Calculated properties

Within DFT-r2SCAN, parawollastonite (CaSiO3) (space group P21/c) is found to have a formation energy per atom of -3.28 eV/atom. As measured, CaSiO3 (phase not stated) has a formation enthalpy of -378.6 kcal/mol (298 K).
Within DFT-r2SCAN, the Cs3HgInTeS3(101) surface (space group P21/c) is found to have a specific surface energy of 0.17 J/m2.